Relaxed structures from a DFT study of these cases:
- an O vacancy with added F near the interface of orthorhombic HfO2(100) on amorphous SiO2
- an O vacancy near the interface of orthorhombic HfO2(100) on amorphous SiO2

They can include metastable forms and reference structures, such as a clean host or a free molecule. Learned potentials proposed many of the starting structures, and made any amorphous part.

A periodic cell (FHf50O174Si37, net moment 1 μB), relaxed in r2SCAN:
262
Lattice="11.2608 0 0 0.0512 11.2991 0 0 0 25.829" pbc="T T T"
O 11.137 10.241 0.031
O 6.679 1.097 0.138
O 2.869 6.029 0.123
O 4.92 7.664 0.227
O 9.25 1.896 0.269
O 0.345 6.77 0.293
O 7.235 8.859 0.307
O 4.851 4.156 0.411
O 2.427 10.929 0.368
Hf 2.394 1.844 0.946
Hf 9.068 4.109 0.929
Hf 1.091 4.965 0.944
Hf 3.533 9.31 1.079
Hf 11.243 8.58 1.167
Hf 5.864 2.799 1.339
Hf 4.602 5.887 1.275
Hf 6.793 10.713 1.252
Hf 10.408 0.622 1.428
Hf 8.197 7.374 1.393
O 4.214 1.601 1.79
O 10.861 3.68 1.822
O 8.741 10.714 1.752
O 6.546 6.186 1.857
O 1.843 8.423 1.877
O 0.935 1.09 2.446
O 7.66 3.322 2.399
O 2.009 3.391 2.432
O 5.314 10.052 2.393
O 9.891 7.902 2.536
O 3.188 5.565 2.633
O 8.855 5.583 2.561
O 4.141 7.88 2.643
O 6.453 1.02 2.72
O 10.986 10.192 2.662
O 0.708 6.106 2.931
O 5.279 3.997 3.028
O 7.483 8.603 3.01
O 3.008 10.674 3.009
O 9.753 1.626 3.109
Hf 4.585 0.514 3.599
Hf 0.254 2.843 3.601
Hf 7.024 5.098 3.626
Hf 2.406 7.299 3.602
Hf 9.229 9.659 3.7
Hf 7.908 1.812 4.007
Hf 3.41 4.06 4.001
Hf 10.257 6.278 4.003
Hf 5.629 8.554 3.953
Hf 1.25 10.838 3.966
O 3.47 1.962 4.453
O 10.286 4.218 4.507
O 5.785 6.49 4.468
O 1.235 8.746 4.49
O 8.053 11.052 4.518
O 0.494 1.287 5.01
O 7.257 3.559 5.04
O 9.521 8.074 5.037
O 5.034 10.314 5.008
O 2.727 5.804 5.098
O 1.657 3.538 5.207
O 8.421 5.808 5.191
O 3.913 8.05 5.239
O 10.662 10.34 5.242
O 6.136 1.295 5.301
O 4.636 4.244 5.719
O 0.16 6.504 5.719
O 6.902 8.786 5.687
O 2.442 11.042 5.711
O 9.108 2.018 5.755
Hf 0.061 8.599 6.248
Hf 2.282 1.796 6.261
Hf 9.055 4.073 6.274
Hf 4.542 6.322 6.26
Hf 6.812 10.853 6.263
Hf 10.31 0.629 6.593
Hf 5.821 2.869 6.646
Hf 1.346 5.111 6.644
Hf 8.074 7.397 6.577
Hf 3.626 9.638 6.596
O 6.383 6.198 7.101
O 1.899 8.512 7.122
O 4.099 1.726 7.172
O 10.883 3.95 7.154
O 8.626 10.779 7.153
O 0.819 1.128 7.577
O 9.852 7.926 7.621
O 5.382 10.2 7.633
O 7.597 3.423 7.698
O 3.134 5.637 7.676
O 8.734 5.66 7.813
O 4.253 7.939 7.841
O 10.987 10.168 7.797
O 6.49 1.15 7.942
O 1.973 3.372 7.909
O 0.753 6.229 8.341
O 7.487 8.517 8.332
O 9.726 1.728 8.419
O 5.224 3.93 8.419
O 3.056 10.768 8.366
Hf 4.713 0.637 8.932
Hf 0.17 2.872 8.926
Hf 6.906 5.195 8.889
Hf 2.488 7.397 8.86
Hf 9.177 9.699 8.855
Hf 1.207 10.781 9.127
Hf 10.155 6.395 9.162
Hf 7.887 1.916 9.327
Hf 3.4 4.023 9.334
Hf 5.667 8.665 9.276
O 1.195 8.723 9.641
O 5.656 6.566 9.676
O 10.25 4.322 9.802
O 8.213 11.207 9.934
O 3.499 1.945 9.963
O 0.616 1.216 10.087
O 2.705 5.815 10.243
O 9.545 8.136 10.212
O 5.129 10.43 10.223
O 10.649 10.34 10.33
O 7.254 3.699 10.388
O 8.359 5.951 10.375
O 3.854 8.167 10.526
O 6.139 1.448 10.596
O 1.578 3.531 10.601
O 4.612 4.282 11.042
O 11.241 6.536 11.002
O 6.951 8.908 10.955
O 9.093 2.194 11.14
O 2.234 10.802 11.107
Hf 4.429 6.378 11.43
Hf 0.11 8.633 11.411
Hf 2.157 1.545 11.485
Hf 8.991 4.26 11.47
Hf 6.693 10.919 11.638
Hf 9.94 0.407 11.653
Hf 1.22 5.262 11.838
Hf 8.191 7.528 11.824
Hf 5.882 3.036 12.088
O 6.346 6.324 12.145
O 1.792 8.194 12.29
Hf 3.312 9.462 12.3
O 10.803 3.984 12.477
O 0.277 1.474 12.592
O 8.428 11.028 12.558
O 2.992 5.8 12.827
O 3.459 0.996 12.925
O 9.859 8.15 12.859
O 10.961 10.283 12.906
O 8.753 5.777 12.971
O 5.152 10.335 13.043
O 6.068 1.25 13.107
O 1.883 3.28 13.236
O 7.454 3.772 13.205
O 4.591 7.706 13.166
Si 0.269 2.872 13.377
O 7.266 8.228 13.535
O 4.537 3.429 13.565
Si 6.075 7.186 13.564
Si 4.769 0.488 13.75
O 0.779 5.839 13.767
Si 10.299 9.255 13.988
Si 7.801 5.116 14.134
O 2.688 9.842 14.176
Si 2.256 6.12 14.319
Si 3.157 3.505 14.355
O 6.464 5.966 14.607
O 10.941 2.694 14.827
O 0.287 8.702 14.836
O 9.153 9.597 15.076
O 2.866 4.87 15.166
O 2.505 7.432 15.215
Si 1.854 8.929 15.2
O 4.721 0.611 15.379
O 2.851 2.309 15.403
O 8.687 4.949 15.477
O 0.308 0.343 15.944
Si 11.162 1.874 16.198
Si 4.056 1.77 16.336
O 5.035 3.064 16.522
O 9.358 7.346 16.48
Si 9.118 8.959 16.578
Si 9.384 5.75 16.712
O 1.744 9.591 16.707
O 9.689 1.859 16.898
O 10.88 5.135 16.949
O 0.867 2.803 17.113
Si 0.477 10.512 17.141
O 7.482 2.825 17.274
O 7.693 9.25 17.33
O 10.365 9.661 17.362
Si 6.053 3.396 17.741
O 3.554 1.345 17.832
Si 0.093 3.951 17.94
O 8.696 5.375 18.125
O 6.145 4.955 18.18
Si 8.634 2.232 18.255
O 0.601 0.152 18.465
O 10.092 3.064 18.57
O 8.434 0.667 18.666
Si 7.075 8.867 18.803
O 7.26 7.294 18.942
O 5.511 2.548 19.006
Si 7.361 5.708 18.969
O 0.91 4.436 19.207
O 5.499 9.072 19.208
Si 4.147 1.758 19.312
F 8.072 2.88 19.648
O 1.503 6.945 19.674
O 0.862 9.424 19.871
O 7.914 9.715 19.897
Si 0.393 10.945 19.986
O 4.49 0.416 20.119
Si 8.595 11.168 20.058
Si 1.336 5.485 20.338
O 3.281 2.65 20.384
O 7.494 5.284 20.511
O 10.133 10.985 20.454
Si 1.69 8.273 20.579
O 3.233 8.728 20.634
Si 4.844 8.805 20.683
O 2.764 5.113 20.954
O 1.152 0.508 21.069
O 5.189 4.249 21.158
O 7.887 0.704 21.255
Si 3.662 3.872 21.42
O 5.389 7.437 21.363
O 0.267 5.554 21.56
Si 4.694 0.176 21.716
Si 6.655 4.608 21.706
O 5.281 9.959 21.745
O 0.982 8.017 22.024
O 7.38 3.263 22.212
Si 7.247 1.665 22.348
O 5.683 1.247 22.413
O 3.306 0.305 22.486
Si 1.748 0.661 22.552
Si 0.447 6.654 22.753
O 6.468 5.671 22.923
Si 5.528 6.989 22.917
O 3.473 3.674 23.027
O 1.485 2.151 23.128
O 4.093 6.748 23.605
O 10.349 6.729 23.62
O 1.17 10.914 23.632
O 8.032 1.36 23.744
O 1.625 6.27 23.774
O 6.251 8.17 23.781
Si 2.588 2.864 24.123
Si 2.821 6.986 24.615
O 3.368 1.755 24.978
O 2.638 8.507 25.134
Si 7.879 1.92 25.225
Si 10.146 6.425 25.221
Si 5.878 8.683 25.245
Si 1.117 11.083 25.222
O 1.9 3.587 25.468
O 10.641 4.779 25.488
O 7.405 3.426 25.585
O 5.199 10.112 25.599
O 0.576 1.255 25.749
O 8.599 5.882 25.783
O 9.641 7.972 25.809

A periodic cell (FHf50O174Si37, net moment 1 μB), relaxed in r2SCAN:
262
Lattice="11.2608 0 0 0.0512 11.2991 0 0 0 25.829" pbc="T T T"
O 9.659 7.978 0.037
O 6.722 1.084 0.142
O 2.869 6.014 0.082
O 11.213 10.192 0.108
O 4.98 7.637 0.214
O 9.286 1.915 0.321
O 0.378 6.781 0.277
O 7.26 8.857 0.26
O 4.839 4.124 0.429
O 2.505 10.95 0.528
Hf 2.415 1.859 0.972
Hf 9.081 4.133 0.957
Hf 1.1 4.977 0.956
Hf 3.593 9.297 1.124
Hf 11.264 8.538 1.241
Hf 4.607 5.875 1.253
Hf 6.814 10.696 1.256
Hf 5.884 2.79 1.363
Hf 8.185 7.378 1.402
Hf 10.43 0.602 1.455
O 4.232 1.595 1.806
O 10.875 3.706 1.847
O 8.762 10.7 1.759
O 6.548 6.157 1.863
O 1.884 8.421 1.898
O 7.676 3.318 2.426
O 2.018 3.391 2.446
O 5.329 10.053 2.408
O 0.955 1.086 2.479
O 3.187 5.561 2.614
O 8.857 5.585 2.571
O 4.179 7.857 2.647
O 9.871 7.894 2.575
O 6.475 1.012 2.722
O 10.995 10.182 2.704
O 0.707 6.141 2.929
O 5.288 3.981 3.045
O 7.474 8.615 3
O 9.771 1.618 3.126
O 3.04 10.648 3.095
Hf 4.607 0.515 3.624
Hf 0.263 2.835 3.616
Hf 7.029 5.09 3.639
Hf 2.429 7.299 3.613
Hf 9.236 9.653 3.723
Hf 7.921 1.807 4.018
Hf 3.418 4.056 4.001
Hf 10.26 6.275 4.02
Hf 5.64 8.553 3.972
Hf 1.266 10.832 3.995
O 3.476 1.957 4.467
O 10.293 4.212 4.518
O 5.797 6.487 4.48
O 1.238 8.731 4.503
O 8.057 11.047 4.531
O 0.499 1.282 5.034
O 5.048 10.308 5.034
O 7.263 3.55 5.054
O 2.737 5.793 5.093
O 9.524 8.066 5.058
O 1.663 3.531 5.211
O 8.427 5.798 5.198
O 3.915 8.043 5.237
O 6.137 1.287 5.3
O 10.667 10.329 5.261
O 4.642 4.234 5.724
O 0.166 6.493 5.728
O 6.915 8.778 5.694
O 2.439 11.033 5.748
O 9.113 2.006 5.766
Hf 2.289 1.79 6.273
Hf 9.061 4.062 6.282
Hf 4.551 6.311 6.264
Hf 0.07 8.588 6.26
Hf 6.819 10.849 6.277
Hf 10.318 0.618 6.605
Hf 1.351 5.097 6.646
Hf 8.08 7.384 6.588
Hf 3.635 9.628 6.608
Hf 5.825 2.859 6.651
O 6.393 6.179 7.102
O 1.91 8.496 7.125
O 4.106 1.71 7.186
O 10.89 3.931 7.16
O 8.634 10.764 7.162
O 0.827 1.114 7.591
O 9.862 7.909 7.631
O 7.603 3.406 7.704
O 3.138 5.62 7.67
O 5.396 10.181 7.654
O 8.745 5.641 7.815
O 4.264 7.92 7.832
O 10.993 10.152 7.8
O 6.497 1.131 7.94
O 1.981 3.355 7.909
O 0.758 6.209 8.344
O 7.494 8.495 8.337
O 9.732 1.712 8.426
O 5.23 3.915 8.419
O 3.068 10.745 8.378
Hf 4.722 0.616 8.944
Hf 0.179 2.851 8.93
Hf 6.917 5.177 8.891
Hf 2.494 7.377 8.856
Hf 9.186 9.679 8.859
Hf 1.214 10.764 9.129
Hf 10.163 6.379 9.167
Hf 7.892 1.896 9.326
Hf 3.408 3.998 9.329
Hf 5.671 8.648 9.278
O 1.196 8.7 9.635
O 5.661 6.547 9.667
O 10.266 4.304 9.816
O 8.218 11.185 9.936
O 3.503 1.924 9.969
O 0.613 1.195 10.091
O 2.706 5.785 10.23
O 9.552 8.115 10.215
O 10.657 10.315 10.328
O 5.108 10.404 10.252
O 7.259 3.676 10.384
O 8.366 5.929 10.37
O 3.855 8.139 10.498
O 6.141 1.422 10.586
O 1.582 3.5 10.598
O 4.622 4.26 11.034
O 11.248 6.516 11.006
O 6.953 8.889 10.952
O 9.089 2.17 11.14
O 2.233 10.784 11.092
Hf 4.431 6.353 11.413
Hf 0.129 8.612 11.414
Hf 2.155 1.522 11.49
Hf 8.995 4.234 11.471
Hf 9.944 0.382 11.645
Hf 6.706 10.898 11.642
Hf 1.212 5.218 11.822
Hf 8.199 7.509 11.819
Hf 5.88 3.009 12.078
O 6.351 6.305 12.128
O 1.824 8.183 12.267
Hf 3.351 9.457 12.252
O 10.795 3.94 12.499
O 0.274 1.438 12.586
O 8.44 10.996 12.559
O 2.999 5.738 12.795
O 3.468 0.947 12.916
O 9.861 8.136 12.856
O 10.976 10.264 12.896
O 8.749 5.758 12.954
O 6.083 1.226 13.094
O 4.593 7.688 13.126
O 5.18 10.309 13.058
O 1.88 3.224 13.233
O 7.443 3.753 13.192
Si 0.264 2.823 13.396
Si 6.072 7.17 13.543
O 7.269 8.206 13.533
O 4.52 3.362 13.552
Si 4.786 0.468 13.748
O 0.788 5.796 13.747
Si 10.312 9.239 13.979
Si 7.784 5.103 14.111
O 2.722 9.819 14.126
Si 2.273 6.052 14.282
Si 3.145 3.445 14.354
O 6.442 5.944 14.586
O 0.322 8.667 14.786
O 10.978 2.604 14.851
O 2.87 4.819 15.149
O 2.568 7.373 15.127
Si 1.904 8.851 15.104
O 9.193 9.621 15.083
O 4.757 0.638 15.375
O 2.824 2.276 15.434
O 8.674 4.939 15.442
O 0.426 0.274 16.059
Si 11.031 1.738 16.215
Si 4.082 1.793 16.328
O 9.444 7.347 16.34
O 5.005 3.142 16.454
O 9.484 1.521 16.634
Si 9.176 8.935 16.568
O 1.847 9.415 16.636
Si 9.374 5.766 16.659
O 10.779 5.035 16.987
Si 0.619 10.335 17.118
O 7.445 3.098 17.214
O 0.554 2.656 17.283
O 10.446 9.604 17.347
O 7.762 9.171 17.376
Si 5.989 3.622 17.646
O 3.676 1.383 17.849
Si 8.633 2.212 17.823
O 6.05 5.207 18.013
O 8.592 5.612 18.05
Si 11.044 3.844 18.079
O 1.14 11.032 18.514
O 9.656 3.181 18.628
O 7.947 1.049 18.697
Si 7.023 8.941 18.834
Si 7.273 5.838 18.913
O 5.505 2.849 18.979
O 5.404 9.089 19.116
O 7.244 7.404 19.235
Si 4.242 1.9 19.302
O 0.661 4.432 19.269
O 1.332 6.99 19.619
F 0.413 1.65 19.798
O 0.518 9.492 19.811
Si 8.399 0.111 19.929
O 7.701 9.983 19.863
O 10.009 11.166 19.878
Si 0.285 0.043 19.957
O 4.776 0.625 20.116
O 3.248 2.685 20.332
O 7.373 5.064 20.319
Si 1.178 5.523 20.302
O 3.051 8.854 20.407
Si 1.516 8.363 20.459
Si 4.67 8.848 20.564
O 2.635 5.147 20.861
O 8.062 0.889 21.283
O 5.045 4.308 21.26
O 5.146 7.481 21.298
Si 3.506 3.913 21.395
O 0.994 11.267 21.421
Si 6.564 4.627 21.643
O 0.183 5.649 21.58
Si 4.738 0.241 21.692
O 5.097 9.966 21.661
O 0.846 8.145 21.929
O 7.28 3.301 22.208
O 3.313 0.525 22.332
Si 7.297 1.708 22.407
O 5.802 1.112 22.538
Si 1.746 0.535 22.66
O 6.511 5.815 22.749
Si 0.389 6.778 22.73
Si 5.469 7.057 22.834
O 3.22 3.685 22.98
O 1.344 2.015 23.192
O 4.111 6.71 23.62
O 10.323 6.805 23.645
O 1.617 6.458 23.705
O 6.181 8.25 23.702
O 8.135 1.457 23.774
O 1.474 10.757 23.821
Si 2.449 2.819 24.114
Si 2.839 7.02 24.611
O 3.313 1.76 24.963
Si 10.149 6.45 25.237
O 2.724 8.528 25.176
Si 5.887 8.688 25.214
Si 7.923 1.938 25.271
Si 1.222 11.024 25.355
O 1.828 3.573 25.474
O 10.639 4.805 25.503
O 7.418 3.433 25.63
O 5.215 10.109 25.621
O 0.611 1.2 25.794
O 8.596 5.898 25.787

A periodic cell (FHf50O174Si37, charge -1), relaxed in r2SCAN:
262
Lattice="11.2608 0 0 0.0512 11.2991 0 0 0 25.829" pbc="T T T"
O 9.651 7.98 0.01
O 6.706 1.102 0.146
O 2.86 6.024 0.079
O 11.187 10.215 0.09
O 4.968 7.663 0.227
O 9.271 1.926 0.33
O 0.361 6.777 0.271
O 7.258 8.865 0.28
O 4.84 4.143 0.43
O 2.48 10.951 0.455
Hf 2.41 1.861 0.945
Hf 9.074 4.135 0.946
Hf 1.091 4.966 0.912
Hf 3.575 9.307 1.085
Hf 4.599 5.895 1.244
Hf 11.257 8.551 1.208
Hf 6.807 10.708 1.246
Hf 10.429 0.612 1.441
Hf 5.877 2.8 1.355
Hf 8.191 7.38 1.393
O 4.226 1.602 1.799
O 10.87 3.713 1.838
O 8.755 10.712 1.756
O 6.543 6.167 1.858
O 1.872 8.431 1.881
O 7.672 3.329 2.42
O 2.019 3.405 2.426
O 5.325 10.065 2.394
O 0.947 1.097 2.465
O 3.206 5.576 2.624
O 8.855 5.593 2.568
O 4.164 7.882 2.641
O 9.877 7.903 2.556
O 6.47 1.023 2.722
O 10.994 10.189 2.691
O 0.712 6.146 2.929
O 7.478 8.615 3.004
O 9.769 1.628 3.122
O 5.291 3.977 3.052
O 3.028 10.672 3.065
Hf 4.598 0.525 3.608
Hf 0.263 2.848 3.602
Hf 7.024 5.101 3.633
Hf 2.42 7.31 3.6
Hf 9.234 9.664 3.71
Hf 7.92 1.819 4.011
Hf 3.418 4.067 3.997
Hf 10.264 6.284 4.009
Hf 5.635 8.564 3.958
Hf 1.26 10.845 3.982
O 3.473 1.969 4.459
O 10.293 4.223 4.512
O 5.792 6.498 4.474
O 1.241 8.746 4.498
O 8.058 11.058 4.524
O 0.5 1.296 5.024
O 9.526 8.078 5.046
O 5.045 10.321 5.019
O 7.265 3.563 5.051
O 2.735 5.81 5.094
O 1.662 3.546 5.204
O 8.426 5.811 5.195
O 3.917 8.057 5.237
O 6.14 1.301 5.3
O 10.666 10.343 5.254
O 4.639 4.248 5.723
O 0.164 6.507 5.725
O 6.913 8.791 5.688
O 2.441 11.047 5.735
O 9.113 2.021 5.762
Hf 2.288 1.804 6.266
Hf 9.062 4.077 6.278
Hf 4.548 6.327 6.261
Hf 0.069 8.603 6.254
Hf 6.819 10.861 6.269
Hf 10.319 0.634 6.6
Hf 5.827 2.874 6.648
Hf 1.353 5.115 6.643
Hf 8.08 7.399 6.581
Hf 3.634 9.644 6.601
O 6.391 6.196 7.099
O 1.908 8.514 7.124
O 4.106 1.725 7.176
O 10.892 3.949 7.154
O 8.634 10.78 7.155
O 0.828 1.131 7.583
O 9.86 7.926 7.624
O 5.392 10.2 7.64
O 7.604 3.424 7.701
O 3.139 5.64 7.672
O 8.743 5.661 7.813
O 4.262 7.939 7.834
O 10.993 10.171 7.8
O 6.497 1.151 7.94
O 1.982 3.373 7.904
O 0.759 6.228 8.342
O 7.493 8.515 8.331
O 9.733 1.728 8.422
O 5.231 3.93 8.418
O 3.066 10.764 8.374
Hf 4.722 0.638 8.938
Hf 0.18 2.871 8.929
Hf 6.917 5.194 8.892
Hf 2.495 7.401 8.861
Hf 9.183 9.7 8.858
Hf 1.215 10.78 9.132
Hf 10.163 6.396 9.166
Hf 7.894 1.914 9.33
Hf 3.406 4.02 9.333
Hf 5.672 8.666 9.277
O 1.192 8.721 9.637
O 5.663 6.564 9.668
O 10.258 4.32 9.802
O 8.212 11.203 9.927
O 3.505 1.944 9.963
O 0.623 1.215 10.085
O 2.709 5.811 10.234
O 9.55 8.135 10.21
O 5.126 10.428 10.231
O 10.654 10.341 10.33
O 7.262 3.696 10.385
O 8.367 5.947 10.372
O 3.859 8.162 10.505
O 6.142 1.446 10.592
O 1.586 3.527 10.593
O 6.954 8.906 10.95
O 4.617 4.28 11.038
O 11.242 6.532 11.004
O 9.096 2.19 11.139
O 2.236 10.802 11.104
Hf 4.429 6.377 11.421
Hf 0.115 8.633 11.42
Hf 2.162 1.544 11.492
Hf 9 4.255 11.475
Hf 6.697 10.918 11.642
Hf 9.951 0.404 11.659
Hf 1.222 5.254 11.835
Hf 8.196 7.525 11.823
Hf 5.882 3.033 12.09
O 6.346 6.317 12.134
O 1.81 8.185 12.261
Hf 3.324 9.465 12.296
O 10.815 3.97 12.473
O 0.288 1.469 12.579
O 8.431 11.028 12.552
O 3 5.785 12.812
O 3.468 0.984 12.924
O 9.854 8.154 12.85
O 10.959 10.276 12.901
O 8.752 5.773 12.964
O 6.076 1.247 13.101
O 4.595 7.707 13.143
O 5.166 10.333 13.052
O 1.899 3.261 13.23
O 7.453 3.769 13.193
Si 0.28 2.86 13.387
O 7.263 8.224 13.525
O 4.537 3.408 13.566
Si 6.075 7.18 13.552
Si 4.779 0.489 13.757
O 0.79 5.824 13.755
Si 10.295 9.252 13.996
Si 7.8 5.111 14.131
O 2.694 9.832 14.149
Si 2.268 6.104 14.308
Si 3.159 3.487 14.366
O 6.457 5.96 14.593
O 10.976 2.673 14.828
O 0.303 8.67 14.788
O 9.138 9.595 15.065
O 2.883 4.864 15.155
O 2.536 7.422 15.171
Si 1.862 8.908 15.177
O 4.739 0.633 15.381
O 2.855 2.318 15.442
O 8.678 4.924 15.463
O 0.371 0.265 15.863
Si 11.066 1.744 16.166
Si 4.078 1.785 16.358
O 9.396 7.342 16.358
O 5.055 3.086 16.53
O 9.52 1.566 16.586
Si 9.131 8.939 16.574
Si 9.382 5.762 16.685
O 1.778 9.526 16.68
O 10.817 5.085 16.997
Si 0.526 10.472 17.126
O 0.61 2.693 17.201
O 10.385 9.642 17.308
O 7.471 2.935 17.381
O 7.711 9.159 17.38
Si 6.025 3.493 17.767
O 3.629 1.354 17.859
Si 8.768 2.137 17.893
Si 11.117 3.853 18.043
O 6.072 5.078 18.128
O 8.594 5.551 18.061
O 0.656 0.189 18.345
O 9.74 3.208 18.608
O 8.324 0.875 18.765
Si 6.986 8.898 18.846
Si 7.302 5.783 18.962
O 5.505 2.681 19.061
O 5.364 8.974 19.131
O 0.763 4.368 19.248
O 7.265 7.358 19.211
Si 4.178 1.802 19.344
O 1.293 6.936 19.59
O 0.851 9.52 19.604
O 7.587 9.959 19.892
Si 0.302 11.142 19.928
Si 8.609 11.21 20.04
O 4.606 0.485 20.144
F 11.029 1.433 20.139
O 10.042 10.569 20.224
Si 1.216 5.488 20.289
O 3.235 2.649 20.374
O 7.439 5.066 20.397
Si 1.497 8.341 20.403
O 3.1 8.582 20.563
Si 4.689 8.715 20.608
O 2.69 5.144 20.848
O 5.09 4.259 21.248
O 1.35 11.291 21.197
O 8.193 0.822 21.311
O 5.302 7.383 21.325
Si 3.54 3.904 21.391
O 0.231 5.569 21.586
Si 4.745 0.129 21.722
Si 6.601 4.567 21.68
O 5.116 9.858 21.689
O 0.774 8.11 21.871
O 7.318 3.227 22.203
Si 7.362 1.63 22.38
O 5.876 1.02 22.454
O 3.424 0.441 22.551
Si 1.816 0.505 22.585
Si 0.389 6.759 22.684
O 6.519 5.698 22.85
Si 5.525 6.984 22.873
O 3.266 3.706 22.987
O 1.418 1.991 23.14
O 4.132 6.707 23.635
O 10.323 6.769 23.62
O 1.612 6.463 23.694
O 6.243 8.178 23.741
O 1.347 10.774 23.742
O 8.142 1.41 23.794
Si 2.479 2.813 24.083
Si 2.834 7.017 24.585
O 3.348 1.795 24.981
Si 10.143 6.446 25.209
O 2.716 8.527 25.158
Si 5.898 8.685 25.214
Si 7.914 1.94 25.264
Si 1.181 11.044 25.288
O 1.818 3.571 25.437
O 10.628 4.796 25.487
O 7.413 3.439 25.617
O 5.226 10.114 25.595
O 0.596 1.22 25.771
O 8.593 5.9 25.784
